Calculated properties

CaV2Al4 (I4/mmm); r²SCAN; volume dependence of the magnetic moment, ∂ln m/∂ln V 1.12; bulk modulus under hydrostatic loading 88.5 GPa
MnRhIrGa (F-43m); r²SCAN; volume dependence of the magnetic moment, ∂ln m/∂ln V 0.48; bulk modulus under hydrostatic loading 217 GPa
Ti8CoPd3 (P4/mmm); r²SCAN; volume dependence of the magnetic moment, ∂ln m/∂ln V 2.17; bulk modulus under hydrostatic loading 148 GPa
Nd3RuO7 (Amm2); r²SCAN (remark: 4f moments left out); volume dependence of the magnetic moment, ∂ln m/∂ln V 0.05; bulk modulus under hydrostatic loading 97.9 GPa
Ca3Hg (Pnma); r²SCAN; volume dependence of the magnetic moment, ∂ln m/∂ln V -0.56; bulk modulus under hydrostatic loading 24.3 GPa
MgNiCo5O12 (P1); r²SCAN+U+rVV10; volume dependence of the magnetic moment, ∂ln m/∂ln V 0.75; bulk modulus under hydrostatic loading 73.1 GPa
Sc10In3Te3 (P-62m); r²SCAN; volume dependence of the magnetic moment, ∂ln m/∂ln V 0.96; bulk modulus under hydrostatic loading 72.3 GPa
Ti2RhPt (P4/mmm); r²SCAN; volume dependence of the magnetic moment, ∂ln m/∂ln V 1.11; bulk modulus under hydrostatic loading 207 GPa
CrSnSe3 (P21/m); r²SCAN+rVV10; volume dependence of the magnetic moment, ∂ln m/∂ln V 0.34; bulk modulus under hydrostatic loading 34.0 GPa
TiTa3 (P4/mmm); r²SCAN; volume dependence of the magnetic moment, ∂ln m/∂ln V 8.61; bulk modulus under hydrostatic loading 160 GPa
CaVRh2 (P4/mmm); r²SCAN; volume dependence of the magnetic moment, ∂ln m/∂ln V -0.99; bulk modulus under hydrostatic loading 123 GPa
HfZrTiIr (Imm2); r²SCAN; volume dependence of the magnetic moment, ∂ln m/∂ln V 3.95; bulk modulus under hydrostatic loading 142 GPa
TaFeRhPt (Pmmm); r²SCAN; volume dependence of the magnetic moment, ∂ln m/∂ln V 1.21; bulk modulus under hydrostatic loading 246 GPa
Ti5Mn4Fe (P4/mmm); r²SCAN; volume dependence of the magnetic moment, ∂ln m/∂ln V 4.97; bulk modulus under hydrostatic loading 65.8 GPa
ZrCo2Ge2 (I4/mmm); r²SCAN; volume dependence of the magnetic moment, ∂ln m/∂ln V 4.00; bulk modulus under hydrostatic loading 155 GPa
MoFe4Rh (F-43m); r²SCAN; volume dependence of the magnetic moment, ∂ln m/∂ln V 1.13; bulk modulus under hydrostatic loading 192 GPa
NbNi3Pt4 (I4/mmm); r²SCAN; volume dependence of the magnetic moment, ∂ln m/∂ln V 2.32; bulk modulus under hydrostatic loading 233 GPa
Ba2RhPtN (P4/mmm); r²SCAN+rVV10; volume dependence of the magnetic moment, ∂ln m/∂ln V 2.15; bulk modulus under hydrostatic loading 69.2 GPa
NiGaS2 (P-4m2); r²SCAN; volume dependence of the magnetic moment, ∂ln m/∂ln V 0.32; bulk modulus under hydrostatic loading 89.5 GPa
GdRu4Sn6 (I-42m); r²SCAN; volume dependence of the magnetic moment, ∂ln m/∂ln V 0.09; bulk modulus under hydrostatic loading 130 GPa
Cu3RuF8 (C2); r²SCAN; volume dependence of the magnetic moment, ∂ln m/∂ln V 0.01; bulk modulus under hydrostatic loading 47.4 GPa
C15 GdNi2; r²SCAN; volume dependence of the magnetic moment, ∂ln m/∂ln V 0.37; bulk modulus under hydrostatic loading 124 GPa
Nb6Co16Si7 G phase; r²SCAN; volume dependence of the magnetic moment, ∂ln m/∂ln V 2.26; bulk modulus under hydrostatic loading 228 GPa
VMn5Ga2 (I4/mmm); r²SCAN; volume dependence of the magnetic moment, ∂ln m/∂ln V 0.84; bulk modulus under hydrostatic loading 81.6 GPa